Computed values

Crystal; Space group; Method; Density of states within about 0.4 eV of the Fermi level [states/eV per atom]; Energy of mixing from BaLaSb and BaLaAs in the I4/mmm structure [meV/atom]
Ba2La2SbAs; Cmcm; r²SCAN+SOC; 0.959; 15.83